First-principles data

the reaction HCHO* → HCO* + H* on Ru(0001) precovered with 3.1 Me-amd per nm², 1.59 nm² cell, Me-amd: N,N'-dimethylacetamidinate | harmonic transition-state theory on optB88-vdW//rev-vdW-DF2 (remark: the same calculation in rev-vdW-DF2 missed its lab check on clean surfaces' barriers; any barrier to entering the layer is left out) | log10 of the reaction probability per collision from the gas (300 °C, if the layer doesn't block it) 0.0